With HSE, we obtain for the tin–hydrogen complex (Sn<sub>Ge</sub>–H<sub>i</sub>) in diamond-cubic germanium (space group Fd-3m) (at the measured lattice, charge 0, spin 1/2, about C3v symmetry, nucleus: Ge with 1 H at 1.64 Å, 3 Ge at 2.45 Å and 1 Sn at 2.84 Å, 2.84 Å from the atom with the most spin) (remark: this charge is never the stable one; sensitive to the k-mesh; rough, as it's sensitive to the k-mesh; the isotropic part lacks core polarization) a germanium-73 hyperfine tensor eigenvalue closest to zero of 9.99 MHz, a germanium-73 hyperfine tensor eigenvalue with the middle absolute value of 9.99 MHz and a ⁷³Ge A-tensor eigenvalue of largest magnitude of 13.9 MHz.